Calculated properties

1. AlInSb2 [P-4m2]: LAK mixing enthalpy with respect to F-43m InSb and F-43m AlSb 13.86 meV/atom
2. Al3InSb4 [P-43m]: SCAN+rVV10 mixing enthalpy with respect to F-43m InSb and F-43m AlSb 5.553 meV/atom